DFT results

We ran HSE06 on tetragonal (P42/nmc) Hf0.5Zr0.5O2 doped with Sr on 3.12% of the cation sites, with compensating vacancies on 1.56% and uncompensated vacancies on 3.12% of the O sites (stress-free, Zr16Hf15SrO61 SQS supercell, one configuration) (remark: not checked against measurements; the tetragonal cell is distorted, and is tetragonal only on average) and found that its calculated band gap (counting any defect levels) is 2.22 eV.
We ran r2SCAN on monoclinic (P21/c) HfO2 with Y on 3.12% of cation sites and H on 1.56% of anion sites (stress-free, Hf31YO63H SQS supercell, one configuration) (remark: not checked against measurements) and found that its calculated band gap (counting any defect levels) is 4.63 eV.
We ran HSE06 on r2SCAN+rVV10 geometries on Ba-doped polar orthorhombic Hf0.75Zr0.25O2 (Pca2₁) with Ba on 6.25% of cation sites and charge-compensating vacancies on 3.12% of O sites (stress-free, Hf23Zr7Ba2O62 SQS supercell, one configuration) (remark: not checked against measurements) and found that its calculated band gap (counting any defect levels) is 5.29 eV.
When Sn-substituted Ruddlesden-Popper Sr5Ti4O13 (2 Sn on Ti sites per 2 f.u.) (lowest arrangement found, stress-free, space group Aea2) is calculated with DD-PBE0 on r2SCAN+rVV10 geometries (remark: not checked against measurements; its symmetry isn't settled), the calculated band gap is 3.57 eV.
When polar orthorhombic (Pca21) Hf0.5Zr0.5O2 with La on 12.5% of the cation sites and Mo on 6.25% of the cation sites (zero external stress, single Hf13Zr13La4Mo2O64 SQS cell, concerted ferroelectric switching by O migration across the cation layers via Pbcm) is calculated with HSE06 on r2SCAN+rVV10 geometries, the calculated band gap (at the transition state) is 2.66 eV.
When polar orthorhombic (Pca21) Hf0.5Zr0.5O2 with Si on 6.25% of the cation sites and uncompensated vacancies on 1.56% of the O sites (stress-free, one quasi-random Hf15Zr15Si2O63 cell, uniform polarization reversal with the polar and spacer layers swapping roles) is calculated with HSE06 on r2SCAN+rVV10 geometries, the calculated band gap (at the transition state) is 2.25 eV.
We ran LDA on NaCl-type ZnO with lithium substituting for 8.33% of the cations and charge-balancing vacancies at 4.17% of the oxygen positions (stress-free, Zn44Li4O46 SQS supercell, one configuration) (remark: the same calculation in HSE06 missed its lab check) and found that its calculated band gap (counting any defect levels) is 0.85 eV.
When NaCl-type AlN with 12.5% Ga and 12.5% Lu substitution on the cation sublattice (stress-free, Al36Ga6Lu6N48 SQS supercell, one configuration) is calculated with r2SCAN+rVV10 (remark: the same calculation in HSE06 missed its lab check), the calculated band gap (counting any defect levels) is 3.29 eV.
We ran HSE06 on r2SCAN+rVV10 geometries on polar orthorhombic (Pca21) ZrO2 with In on 6.25% of the cation sites and compensating vacancies on 1.56% of the O sites ((001) film at 0% biaxial strain, one quasi-random Zr30In2O63 cell, lowest unconstrained path found for polarization reversal in 32 formula units) and found that its calculated band gap (at the transition state) is 5.01 eV.
When vacancy-compensated Hf-doped AlN in the layered hexagonal phase, kept flat, with 6.25% Hf and 2.08% vacancies per cation site (Al44Hf3N48 SQS supercell, one configuration, coherent with wurtzite (0001) at -2% biaxial strain) is calculated with HSE06 on r2SCAN+rVV10 geometries (remark: this method missed its lab check), the calculated band gap (counting any defect levels) is 3.95 eV.
We ran r2SCAN+rVV10 on a BaTiO3-based perovskite alloy with 1 Ca on the Ba sublattice and 1 Hf on the Ti sublattice per 8 formula units (single SQS, zero stress, space group R3m) (remark: not checked against measurements) and found that its calculated band gap is 2.83 eV.
When GaN:Be,Ge (4.17 and 4.17 cat%, respectively), layered hexagonal structure with the layers fixed flat (stress-free, Ga44Be2Ge2N48 SQS supercell, one configuration) is calculated with PBEsol (remark: the same calculation in HSE06 missed its lab check), the calculated band gap (counting any defect levels) is 1.39 eV.
When the wurtzite polymorph of GaN with P substituting for 4.17 of every 100 anions (Ga48P2N46 cell at its equilibrium lattice parameters) is calculated with HSE06 on r2SCAN+rVV10 geometries (remark: this method missed its lab check), the calculated band gap (counting any defect levels) is 2.84 eV.
We ran HSE06 on r2SCAN+rVV10 geometries on a TiO2/SnO2 superlattice (anatase structure, (001) orientation) (periodic 5/1 stack of cation planes, vanishing stress tensor, sp. gr. I-4m2) (remark: not checked against measurements) and found that its calculated band gap is 3.62 eV.
We ran HSE06 on r2SCAN+rVV10 geometries on the SnSSe-on-SnSe2 bilayer, AbC BcA stacked, with the SnSSe layer ordered S-Sn-Se upward (stacking listed bottom to top, anions in uppercase, layers strained to a common in-plane lattice constant) (remark: not checked against measurements) and found that its calculated band gap is 1.09 eV.